Simulation summary

* non-crystalline SiO2 with 4.1 surface OH groups per square nanometer, reaction O-H* + Ru(chd)(CO)3 → O-Ru(CO)3(chd·H)* (Ru(chd)(CO)3 = tricarbonyl(1,3-cyclohexadiene)ruthenium) at a full inhibitor layer of butylphosphonic acid (bound by BuPO3H2 + OH* → PC4H10O3* + H2O; 3.4 per nm²), 1.45 nm² cell, gas at 10 Pa: transition-state theory on r2SCAN+rVV10 (remark: not checked against measurements; from a constrained structure, not a true saddle; one patch of a glass that a learned potential made; the final products' energy is unknown; the slab has a lower form; with estimated vibrations) log10 of the net rate per site in s⁻¹ at 150 °C, for this reaction in the absence of competing ones -55.6, log10 of the net rate per site in s⁻¹ at 250 °C, for this reaction in the absence of competing ones -45.3, log10 of the net rate per site in s⁻¹ at 350 °C, for this reaction in the absence of competing ones -38.3
* a 5-layer stack of MoS2 in AbA BcB CbC AcA CaC stacking, sites lettered from the bottom, anions in capitals: LDA (remark: not checked against measurements) energy of the valence band top measured from the vacuum level above -5.374 eV, conduction band minimum relative to the top vacuum level -4.576 eV
* amorphous gallium zinc oxide with an atomic Ga:Zn ratio of 5:1, O atom (bonded to 3 Ga; 3.42 Å from the defect) (the higher in shift of 2 such) at an O vacancy holding one H (charge +1; as H on metal; the missing O was bonded to 2 Ga and 1 Zn; nearest metals Ga at 1.9 Å, Ga at 2.0 Å, Ga at 3.2 Å, Ga at 3.3 Å and Zn at 3.5 Å): r²SCAN (remark: not checked against measurements; a learned potential made the glass; without the cell's charged background, about 0.2 eV higher per unit of positive charge; with the core hole its sign may differ) O 1s XPS binding energy shift (initial-state approximation) referenced to the mean of all O sites in the defect-free film 0.04 eV, initial-state chemical shift of the O 1s XPS binding energy from the same atom's defect-free value -0.29 eV
* Si(110) with a single hydrogen atom chemisorbed on each first-layer silicon atom, etch step (*Si)(*SiH)2SiH + HBr(g) → (*SiH)2SiHBr + *SiH (HBr breaking the Si-Si back bond), 1.25 nm² cell: r2SCAN+rVV10 final-state length of the newly formed Si–Br bond 2.25 Å, final-state length of the newly formed Si–H bond 1.49 Å